Simulation summary

YLiO2 in P63/mmc
functional: HSE
formation energy: -3.01 eV atom⁻¹

CaRh2Sn7 in I4/mmm
functional: MS-B86bl
remark: doubtful: it includes the strain energy of another functional's geometry
formation energy: -0.43 eV atom⁻¹

Ni₃Ti in No. 225
functional: HSE
remark: doubtful: it includes the strain energy of another functional's geometry
formation energy: -0.23 eV atom⁻¹
measured: Ni3Ti (hexagonal, P63/mmc): formation enthalpy -33.5 kcal/mol, or -0.363 eV/atom (298 K)

Se₄Sn₃ in No. 55
functional: mBEEF
remark: doubtful: it includes the strain energy of another functional's geometry
formation energy: -0.29 eV atom⁻¹

Al₄Cu₂NiRh in No. 74
functional: GGA-PBEsol
formation energy: -0.56 eV atom⁻¹

C₇H₃F₂N in No. 11
functional: PET-MAD-S 1.6+D3(BJ) (machine-learned potential)
formation energy: -0.26 eV atom⁻¹

AlMgPd₆ in No. 123
functional: HSE
formation energy: -0.66 eV atom⁻¹

Pt₂Se₆Ti in No. 12
functional: r2SCAN+D3(BJ)
formation energy: -0.68 eV atom⁻¹

Al₃As₆Ga₂In in No. 156
functional: r²SCAN
formation energy: -0.51 eV atom⁻¹

Bi₂Ge₃Se₂Te₄ in No. 160
functional: r2SCAN+rVV10
formation energy: -0.13 eV atom⁻¹

Bi₂Pb₂Po₂S₃ in No. 164
functional: optB88-vdW
formation energy: -0.48 eV atom⁻¹

Mn₇Ni₃ in No. 12
functional: SevenNet-l3i5 (machine-learned potential)
remark: not the ground state
formation energy: 0.01 eV atom⁻¹

CoRu₃W₄ in No. 139
functional: GGA-PBEsol
formation energy: 0.06 eV atom⁻¹

AsGeZr₃ in No. 63
functional: GGA-PBEsol
formation energy: -0.83 eV atom⁻¹

Co₉Hf₂Zr in No. 166
functional: LDA
remark: doubtful: it includes the strain energy of another functional's geometry
formation energy: -0.38 eV atom⁻¹

CoCuNi₈Sn₂ in No. 156
functional: mBEEF
remark: doubtful: it includes the strain energy of another functional's geometry
formation energy: -0.04 eV atom⁻¹

O₇Pb₃Sn₂ in No. 167
functional: MS-PBEl
remark: doubtful: it includes the strain energy of another functional's geometry
formation energy: -1.14 eV atom⁻¹

Ta4Nb2C3 in P3m1
functional: r²SCAN
formation energy: -0.69 eV atom⁻¹

Ag₂Au₅Fe in No. 139
functional: LDA
formation energy: 0.06 eV atom⁻¹

BiCsHIn in No. 156
functional: HSE
formation energy: -0.30 eV atom⁻¹

CuSr₅ in No. 123
functional: GGA-PBEsol
formation energy: 0.05 eV atom⁻¹

ordered Mg₀.₅Hg₀.₅S in No. 156
functional: RPA@r2SCAN
remark: doubtful: it includes the strain energy of another functional's geometry
formation energy: -1.00 eV atom⁻¹

C6H5FN2O2 in P21/c
functional: LDA
remark: doubtful: it includes the strain energy of another functional's geometry
formation energy: -0.30 eV atom⁻¹

SnZnSe2 in P3m1
functional: rev-vdW-DF2
formation energy: -0.42 eV atom⁻¹

CaCoGeNiSi in No. 99
functional: MACE-MPA-0 (machine-learned potential)
formation energy: -0.57 eV atom⁻¹

EuPd3B in Pm-3m
functional: HSE
formation energy: -0.58 eV atom⁻¹

Lu₂MgSe₆Si in No. 148
functional: vdW-DF-cx
remark: doubtful: it includes the strain energy of another functional's geometry
formation energy: -1.20 eV atom⁻¹

Nb4SiC3 in P63/mmc
functional: PET-OMAD-S (machine-learned potential)
formation energy: -0.64 eV atom⁻¹

Ba4PtLi in C2/m
functional: PET-OMat-S (machine-learned potential)
formation energy: -0.25 eV atom⁻¹

Mg₃Mn₂Ni in No. 123
functional: LAK
remark: doubtful: it includes the strain energy of another functional's geometry
formation energy: 0.09 eV atom⁻¹

Co5BiO8 in R-3m
functional: PBE+U
formation energy: -1.33 eV atom⁻¹

P₂SrTl₂ in No. 194
functional: TM
formation energy: -0.33 eV atom⁻¹